DFT results

rVV10 gives rhombohedral NiPt<sub>2</sub>Se<sub>6</sub> (#148) an energy of formation of -0.31 eV/atom.
PBEsol on HSE06 bands + SOC gives monoclinic S<sub>4</sub>TeZr (#10) an electron mobility at 300 K (mean over directions) of 72.33 cm²/(V s) and a hole mobility at 300 K (mean over directions) of 133.1 cm²/(V s).
MACE-MPA-0 (machine-learned potential) predicts that tetragonal CuMo<sub>5</sub> (#123) has an energy of formation of 0.17 eV/atom.
WC gives Mg2SeTe (P4/mmm) (remark: doubtful: it includes the strain energy of another functional's geometry) an energy relative to the P3m1 structure of 4.85 meV/atom.
vdW-DF-cx predicts that orthorhombic HNb<sub>2</sub> (#21) has an energy of formation of -0.20 eV/atom.
r2SCAN+D3(BJ) predicts that tetragonal CaK<sub>2</sub>O<sub>7</sub>Ta<sub>2</sub> (#139) has a hole mass (harmonic mean over directions) of 1.977 m_e.
hybrid DFT (HSE06) predicts that orthorhombic Pd<sub>5</sub>Tl (#65) has a density of states within about 0.2 eV of the Fermi level of 0.477 states/eV per atom.
PET-MAD-S 1.6 (machine-learned potential) predicts that tetragonal AsBa<sub>2</sub>Cl (#123) (remark: without LO-TO splitting) has a top optical phonon of 148 cm-1.